DFT results

Formula & Space group & Method & Result \\
\hline
orthorhombic Sn$_7$Ni$_2$Ba$_3$ & Cmmm & r2SCAN meta-GGA & nearest-neighbour bond length d(Ni–Sn) 2.59 angstrom; nearest-neighbour bond length d(Ba–Sn) 3.40 angstrom \\
orthorhombic WHfO$_4$ & Cmmm & r²SCAN+U & nearest-neighbour bond length d(W–O) 2.01 angstrom; nearest-neighbour bond length d(Hf–O) 2.07 angstrom \\
tetragonal Al$_4$PtCa$_2$Ge$_2$ & I4/mmm & r2SCAN meta-GGA & nearest-neighbour bond length d(Pt–Al) 2.53 angstrom; nearest-neighbour bond length d(Al–Ge) 2.73 angstrom; nearest-neighbour bond length d(Ca–Ge) 3.07 angstrom \\
monoclinic SnNi$_2$Hf$_2$Ge & Pm & r2SCAN meta-GGA & nearest-neighbour bond length d(Hf–Ni) 2.48 angstrom; nearest-neighbour bond length d(Ni–Ge) 2.50 angstrom; nearest-neighbour bond length d(Ni–Sn) 2.57 angstrom \\
monoclinic SrSn$_2$Br$_6$·5H$_2$O & C2/c & r²SCAN+rVV10 & nearest-neighbour bond length d(O–H) 0.97 angstrom; nearest-neighbour bond length d(H–Br) 2.33 angstrom; nearest-neighbour bond length d(Sr–O) 2.50 angstrom; nearest-neighbour bond length d(Sn–Br) 2.75 angstrom \\
tetragonal GaAu$_5$Ba$_2$ & I4mm & r2SCAN meta-GGA & nearest-neighbour bond length d(Au–Ga) 2.55 angstrom; nearest-neighbour bond length d(Ba–Au) 3.37 angstrom \\
BaZnAs2O7 & P21/c & r2SCAN meta-GGA & nearest-neighbour bond length d(As–O) 1.66 angstrom; nearest-neighbour bond length d(Zn–O) 1.99 angstrom; nearest-neighbour bond length d(Ba–O) 2.65 angstrom \\
tetragonal Ni$_8$BaP$_4$ & I4/m & r2SCAN meta-GGA & nearest-neighbour bond length d(Ni–P) 2.15 angstrom; nearest-neighbour bond length d(Ba–P) 3.32 angstrom \\